First-principles data

Calculations on Br1 F3 Na4 in Pm-3m, no. 221 with vdW-DF-cx (remark: doubtful: the cell and its end members may not have kept one structure) yield a ΔH_mix relative to NaF (Fm-3m) and NaBr (Fm-3m) of 202.1 meV/atom.